According to r2SCAN on r2SCAN+rVV10 geometries, intact adsorbed SOCl2 on Si(100)-p(2×2) (clean, buckled dimers) (coverage 0.85 per nm²) (remark: at best metastable, as a reacted form is lower; a bond of the surface opens) has an adsorbate-induced vacuum level shift relative to the adsorbate-free surface of -0.09 eV.

At the r2SCAN on r2SCAN+rVV10 geometries level, reacted WF6 (split into F4W (on Al and O) and 2 × F (on Al)) on bare α-Al2O3(0001) (coverage 0.73 per nm²) (remark: other products may be lower) shows an adsorbate-induced vacuum level shift relative to the adsorbate-free surface of 1.31 eV.

According to r2SCAN on r2SCAN+rVV10 geometries, intact adsorbed AlMe2Cl on amorphous HfO2 surface with OH at an areal density of 6.7 nm⁻² (coverage 0.84 per nm²) (remark: one small patch, and a learned potential made the glass) has an adsorbate-induced vacuum level shift relative to the adsorbate-free surface of 0.87 eV.

According to r2SCAN on r2SCAN+rVV10 geometries, reacted CO2 (inserted into a surface Si-O bond) on dried a-SiO2 with strained, exposed Si atoms and 1.4 free OH groups per nm² (coverage 0.69 per nm²) (remark: one small patch, and a learned potential made the glass; the surface is metastable, as it has a lower form; other products may be lower) has an adsorbate-induced vacuum level shift relative to the adsorbate-free surface of 0.50 eV.

At the r2SCAN on r2SCAN+rVV10 geometries level, intact adsorbed NF3 on pristine AlN(10-10) (coverage 1.08 per nm²) (remark: at best metastable, as a reacted form is lower) shows an adsorbate-induced vacuum level shift relative to the adsorbate-free surface of -0.38 eV.

At the r2SCAN on r2SCAN+rVV10 geometries level, intact adsorbed C2H4 on amorphous InGaZnO4 surface with OH at an areal density of 6.9 nm⁻² (coverage 0.86 per nm²) (remark: one small patch, and a learned potential made the glass; the surface is metastable, as it has a lower form; a bond of the surface opens) shows an adsorbate-induced vacuum level shift relative to the adsorbate-free surface of -0.21 eV.

At the r2SCAN on r2SCAN+rVV10 geometries level, intact adsorbed SiH2 on β-Si3N4(0001) with 6.0 NH2 and 6.0 NH per nm² (coverage 0.67 per nm²) shows an adsorbate-induced vacuum level shift relative to the adsorbate-free surface of 0.91 eV.